Calculated properties

1. AmRa2SbO6 in R-3m, no. 166: r²SCAN other spins edge below the valence band top 2.35 eV, other spins edge above the conduction band bottom 1.72 eV
2. CrAsSe3 in Pnma: r2SCAN+rVV10 other spins edge below the valence band top 0.25 eV, other spins edge above the conduction band bottom 0.15 eV
3. Re3YbO12 in P63/m, no. 176: r²SCAN other spins edge below the valence band top 0.03 eV, other spins edge above the conduction band bottom 3.30 eV
4. RhCu2Ba2O6 in C2/m, no. 12: r2SCAN+U other spins edge below the valence band top 0.34 eV, other spins edge above the conduction band bottom 1.23 eV
5. Hf2PuCa3N6 in C2/m, no. 12: r²SCAN other spins edge below the valence band top 0.95 eV, other spins edge above the conduction band bottom 0.12 eV
6. SnTiGaCl6 in C2, no. 5: r2SCAN+U+rVV10 other spins edge below the valence band top 0.62 eV, other spins edge above the conduction band bottom 0.60 eV
7. FeCm4OS6 in P63mc, no. 186: r²SCAN other spins edge below the valence band top 0.48 eV, other spins edge above the conduction band bottom 1.27 eV
8. UCdCaF8 in I-4m2, no. 119: r2SCAN+U other spins edge below the valence band top 3.07 eV, other spins edge above the conduction band bottom 1.07 eV
9. Ba3VO6 in Cmc21: r²SCAN other spins edge below the valence band top 0.46 eV, other spins edge above the conduction band bottom 2.74 eV
10. CrCaLiF6 in P-31c, no. 163: r2SCAN+U other spins edge below the valence band top 2.32 eV, other spins edge above the conduction band bottom 0.81 eV
11. SnPuCl5 in P21/m, no. 11: r2SCAN+rVV10 other spins edge below the valence band top 1.06 eV, other spins edge above the conduction band bottom 1.24 eV
12. NpCdBa2S5 in Cmc21, no. 36: r2SCAN+rVV10 other spins edge below the valence band top 0.34 eV, other spins edge above the conduction band bottom 0.79 eV
13. C12H10Cl2CuN2O5 in P-1, no. 2: r2SCAN+rVV10 other spins edge below the valence band top 0.22 eV, other spins edge above the conduction band bottom 0.32 eV
14. VO2 in Pca21, no. 29: r2SCAN+U other spins edge below the valence band top 1.50 eV, other spins edge above the conduction band bottom 1.01 eV
15. C4H4N2NiO10V4 in Cmcm, no. 63: r2SCAN+rVV10 other spins edge below the valence band top 1.76 eV, other spins edge above the conduction band bottom 0.18 eV
16. Eu3B2O6 in C2/c, no. 15: r²SCAN other spins edge below the valence band top 4.46 eV, other spins edge above the conduction band bottom 0.15 eV